Calculated properties

When an isolated system of one neutral iron atom and one neutral antimony atom (vs. E_cm, classical scattering on the repulsive part of V(r), lowest state found) is calculated with scalar-relativistic ωB97M-V (remark: not checked against measurements), the momentum-transfer cross section at 100 eV is 4.48 Å², the momentum-transfer cross section at 300 eV is 2.80 Å², the momentum-transfer cross section at 1000 eV is 1.48 Å² and the momentum-transfer cross section at 3000 eV is 0.786 Å².

We ran scalar-relativistic ωB97M-V on an isolated system of one neutral aluminum atom and one neutral argon atom (vs. E_cm, classical scattering on the repulsive part of V(r), lowest state found) (remark: not checked against measurements) and found that its momentum-transfer cross section at 100 eV is 3.29 Å², its momentum-transfer cross section at 300 eV is 1.67 Å², its momentum-transfer cross section at 1000 eV is 0.737 Å² and its momentum-transfer cross section at 3000 eV is 0.305 Å².

We ran scalar-relativistic ωB97M-V on an isolated system of one neutral sulfur atom and one neutral barium atom (vs. E_cm, classical scattering on the repulsive part of V(r), lowest state found) (remark: not checked against measurements) and found that its momentum-transfer cross section at 100 eV is 4.79 Å², its momentum-transfer cross section at 300 eV is 2.83 Å², its momentum-transfer cross section at 1000 eV is 1.37 Å² and its momentum-transfer cross section at 3000 eV is 0.658 Å².

We ran scalar-relativistic LDA on an isolated pair of neutral Ar and Cd atoms (lowest electronic state found, classical scattering by the repulsive part of the potential, by centre-of-mass energy) (remark: not checked against measurements; the basis may hold a barely bound electron too tightly) and found that its momentum-transfer cross section at 3000 eV is 0.655 Å².

When an isolated system of one neutral phosphorus atom and one neutral antimony atom (vs. E_cm, classical scattering on the repulsive part of V(r), lowest state found) is calculated with scalar-relativistic MP2 (remark: not checked against measurements), the momentum-transfer cross section at 100 eV is 4.16 Å², the momentum-transfer cross section at 300 eV is 2.47 Å² and the momentum-transfer cross section at 1000 eV is 1.29 Å².

When an isolated system of one neutral palladium atom and one neutral mercury atom (vs. E_cm, classical scattering on the repulsive part of V(r), lowest state found) is calculated with scalar-relativistic MP2 (remark: not checked against measurements), the momentum-transfer cross section at 100 eV is 5.65 Å² and the momentum-transfer cross section at 300 eV is 3.69 Å².

When an isolated pair of neutral Se and Y atoms (lowest electronic state found, classical scattering by the repulsive part of the potential, by centre-of-mass energy) is calculated with scalar-relativistic PBE0 (remark: not checked against measurements), the momentum-transfer cross section at 100 eV is 4.71 Å², the momentum-transfer cross section at 300 eV is 2.85 Å², the momentum-transfer cross section at 1000 eV is 1.49 Å² and the momentum-transfer cross section at 3000 eV is 0.794 Å².

When an isolated system of one neutral nitrogen atom and one neutral antimony atom (vs. E_cm, classical scattering on the repulsive part of V(r), lowest state found) is calculated with scalar-relativistic MP2 (remark: not checked against measurements), the momentum-transfer cross section at 100 eV is 3.04 Å², the momentum-transfer cross section at 300 eV is 1.75 Å², the momentum-transfer cross section at 1000 eV is 0.847 Å² and the momentum-transfer cross section at 3000 eV is 0.375 Å².

We ran scalar-relativistic LDA on an isolated pair of neutral F and Hf atoms (lowest electronic state found, classical scattering by the repulsive part of the potential, by centre-of-mass energy) (remark: not checked against measurements) and found that its momentum-transfer cross section at 100 eV is 2.85 Å², its momentum-transfer cross section at 300 eV is 1.78 Å², its momentum-transfer cross section at 1000 eV is 0.953 Å² and its momentum-transfer cross section at 3000 eV is 0.471 Å².

We ran scalar-relativistic r²SCAN on an isolated pair of neutral Ge and La atoms (lowest electronic state found, classical scattering by the repulsive part of the potential, by centre-of-mass energy) (remark: not checked against measurements) and found that its momentum-transfer cross section at 100 eV is 5.04 Å², its momentum-transfer cross section at 300 eV is 3.10 Å², its momentum-transfer cross section at 1000 eV is 1.71 Å² and its momentum-transfer cross section at 3000 eV is 0.901 Å².

When an isolated system of one neutral aluminum atom and one neutral tin atom (vs. E_cm, classical scattering on the repulsive part of V(r), lowest state found) is calculated with scalar-relativistic MP2 (remark: not checked against measurements), the momentum-transfer cross section at 100 eV is 3.82 Å², the momentum-transfer cross section at 300 eV is 2.32 Å² and the momentum-transfer cross section at 1000 eV is 1.18 Å².

When an isolated system of one neutral sulfur atom and one neutral thallium atom (vs. E_cm, classical scattering on the repulsive part of V(r), lowest state found) is calculated with scalar-relativistic PBE0 (remark: not checked against measurements), the momentum-transfer cross section at 100 eV is 4.34 Å², the momentum-transfer cross section at 300 eV is 2.69 Å², the momentum-transfer cross section at 1000 eV is 1.46 Å² and the momentum-transfer cross section at 3000 eV is 0.743 Å².